triclinic Na4SeO5 (space group P-1) was studied in r2SCAN with spin–orbit coupling, where its magnitude of the valence-band spin splitting equals 0.00 meV, its k-linear spin-splitting coefficient of the valence band equals 0.00 eV Å, its conduction-band spin splitting equals 0.00 meV and its k-linear conduction-band spin-splitting coefficient equals 0.00 eV Å.
hexagonal KSb4O6I (space group P6/mmm) was studied in r2SCAN with spin–orbit coupling, where its magnitude of the valence-band spin splitting equals 0.00 meV, its k-linear spin-splitting coefficient of the valence band equals 0.00 eV Å, its conduction-band spin splitting equals 0.00 meV and its k-linear conduction-band spin-splitting coefficient equals 0.00 eV Å.
Within r2SCAN with spin–orbit coupling, trigonal ScMgLiBr6 (space group P-31c) is found to have a magnitude of the valence-band spin splitting of 0.00 meV, a k-linear spin-splitting coefficient of the valence band of 0.00 eV Å, a conduction-band spin splitting of 0.00 meV and a k-linear conduction-band spin-splitting coefficient of 0.00 eV Å.
Within r2SCAN with spin–orbit coupling, C11H13NO3 (space group P-1) is found to have a magnitude of the valence-band spin splitting of 0.00 meV, a k-linear spin-splitting coefficient of the valence band of 0.00 eV Å, a conduction-band spin splitting of 0.00 meV and a k-linear conduction-band spin-splitting coefficient of 0.00 eV Å.
monoclinic AlLi3H6 (space group P2_1/c) was studied in r2SCAN with spin–orbit coupling, where its magnitude of the valence-band spin splitting equals 0.00 meV, its k-linear spin-splitting coefficient of the valence band equals 0.00 eV Å, its conduction-band spin splitting equals 0.00 meV and its k-linear conduction-band spin-splitting coefficient equals 0.00 eV Å.
K2Hg2TeO6 (space group C2/m) was studied in r2SCAN with spin–orbit coupling, where its magnitude of the valence-band spin splitting equals 0.00 meV, its k-linear spin-splitting coefficient of the valence band equals 0.00 eV Å, its conduction-band spin splitting equals 0.00 meV and its k-linear conduction-band spin-splitting coefficient equals 0.00 eV Å.
Within r2SCAN with spin–orbit coupling, monoclinic La2Si3O9 (space group C2/m) is found to have a magnitude of the valence-band spin splitting of 0.00 meV, a k-linear spin-splitting coefficient of the valence band of 0.00 eV Å, a conduction-band spin splitting of 0.00 meV and a k-linear conduction-band spin-splitting coefficient of 0.00 eV Å.
monoclinic V4Ba3O13 (space group C2/c) was studied in r2SCAN with spin–orbit coupling, where its magnitude of the valence-band spin splitting equals 0.00 meV, its k-linear spin-splitting coefficient of the valence band equals 0.00 eV Å, its conduction-band spin splitting equals 0.00 meV and its k-linear conduction-band spin-splitting coefficient equals 0.00 eV Å.
Within r2SCAN with spin–orbit coupling, monoclinic C4H7I2NS2 (space group Cc) is found to have a magnitude of the valence-band spin splitting of 52 meV, a conduction-band spin splitting of 22 meV and a k-linear conduction-band spin-splitting coefficient of 0.09 eV Å.
triclinic CuK3O3 (space group P-1) was studied in r2SCAN with spin–orbit coupling, where its magnitude of the valence-band spin splitting equals 0.00 meV, its k-linear spin-splitting coefficient of the valence band equals 0.00 eV Å, its conduction-band spin splitting equals 0.00 meV and its k-linear conduction-band spin-splitting coefficient equals 0.00 eV Å.
weberite-type NbLa3O7 (space group Pnma) was studied in r2SCAN with spin–orbit coupling, where its magnitude of the valence-band spin splitting equals 0.00 meV, its k-linear spin-splitting coefficient of the valence band equals 0.00 eV Å, its conduction-band spin splitting equals 0.00 meV and its k-linear conduction-band spin-splitting coefficient equals 0.00 eV Å.
Within r2SCAN with spin–orbit coupling, triclinic C30H28F4N12O6 (space group P-1) is found to have a magnitude of the valence-band spin splitting of 0.00 meV, a k-linear spin-splitting coefficient of the valence band of 0.00 eV Å, a conduction-band spin splitting of 0.00 meV and a k-linear conduction-band spin-splitting coefficient of 0.00 eV Å.
Within r2SCAN with spin–orbit coupling, KAg2Cd2F7 (space group Imm2) is found to have a magnitude of the valence-band spin splitting of 0.00 meV and a conduction-band spin splitting of 0.00 meV.
Within r2SCAN with spin–orbit coupling, orthorhombic ZnAg2SiS4 (space group Pmn2_1) is found to have a magnitude of the valence-band spin splitting of 0.00 meV, a k-linear spin-splitting coefficient of the valence band of 0.07 eV Å and a conduction-band spin splitting of 0.00 meV.
monoclinic C5H13ClN2O (space group P2_1) was studied in r2SCAN with spin–orbit coupling, where its magnitude of the valence-band spin splitting equals 9 meV and its conduction-band spin splitting equals 0.00 meV.
Within r2SCAN with spin–orbit coupling, monoclinic InBi2S4F (space group C2/m) is found to have a magnitude of the valence-band spin splitting of 0.00 meV, a k-linear spin-splitting coefficient of the valence band of 0.00 eV Å, a conduction-band spin splitting of 0.00 meV and a k-linear conduction-band spin-splitting coefficient of 0.00 eV Å.
Within r2SCAN with spin–orbit coupling, orthorhombic AlNaP2S6 (space group Fdd2) is found to have a magnitude of the valence-band spin splitting of 3 meV and a conduction-band spin splitting of 0.00 meV.
Within r2SCAN with spin–orbit coupling, Cs2Mo2O7 (space group C2/m) is found to have a magnitude of the valence-band spin splitting of 0.00 meV, a k-linear spin-splitting coefficient of the valence band of 0.00 eV Å, a conduction-band spin splitting of 0.00 meV and a k-linear conduction-band spin-splitting coefficient of 0.00 eV Å.
monoclinic AlSrSiN3 (space group P2_1) was studied in r2SCAN with spin–orbit coupling, where its magnitude of the valence-band spin splitting equals 0.00 meV and its conduction-band spin splitting equals 14 meV.
tetragonal ordered Ba0.5Sr0.5Te (space group P4/mmm) was studied in r2SCAN with spin–orbit coupling, where its magnitude of the valence-band spin splitting equals 0.00 meV, its k-linear spin-splitting coefficient of the valence band equals 0.00 eV Å, its conduction-band spin splitting equals 0.00 meV and its k-linear conduction-band spin-splitting coefficient equals 0.00 eV Å.
tetragonal ordered Cs1.5K0.5Po (space group P-4m2) was studied in r2SCAN with spin–orbit coupling, where its magnitude of the valence-band spin splitting equals 3 meV, its k-linear spin-splitting coefficient of the valence band equals 0.07 eV Å and its conduction-band spin splitting equals 0.00 meV.
Within r2SCAN with spin–orbit coupling, rhombohedral KRb4Cs3Cl8 (space group R-3m) is found to have a magnitude of the valence-band spin splitting of 0.00 meV, a k-linear spin-splitting coefficient of the valence band of 0.00 eV Å, a conduction-band spin splitting of 0.00 meV and a k-linear conduction-band spin-splitting coefficient of 0.00 eV Å.
Within r2SCAN with spin–orbit coupling, monoclinic Ba4GeI4 (space group C2/m) is found to have a magnitude of the valence-band spin splitting of 0.00 meV, a k-linear spin-splitting coefficient of the valence band of 0.00 eV Å, a conduction-band spin splitting of 0.00 meV and a k-linear conduction-band spin-splitting coefficient of 0.00 eV Å.
Within r2SCAN with spin–orbit coupling, orthorhombic Zr4SrN6 (space group Cmcm) is found to have a magnitude of the valence-band spin splitting of 0.00 meV, a k-linear spin-splitting coefficient of the valence band of 0.00 eV Å, a conduction-band spin splitting of 0.00 meV and a k-linear conduction-band spin-splitting coefficient of 0.00 eV Å.